Task: estimate the BEEF-vdW result for the (001) surface of Cs4RuO4 (I4/m) (11.8 Å film) (remark: not the ground state).
Answer: ionization energy 2.08 eV

Q: What does HSEsol give for the (110) surface of Ba2TbSbO6 (Fm-3m) (6.0 Å film)?
A: The ionization energy is 5.85 eV.